Computed values

Si diffusion along the coincidence-site-lattice interface between Mo(110) and Ti-terminated TiN(111), 14:13 lattice match, 0.8° rotation, strains of 0.2% and -2.7% in TiN | DFT-PBEsol (remark: the same calculation in r2SCAN missed its lab check; an idealized interface; may depend on the cell's width) | activation energy for migration of the Si interstitial or interstitialcy along [1̄11] 2.10 eV | activation energy for migration of the Si interstitial or interstitialcy along [11̄2] 2.10 eV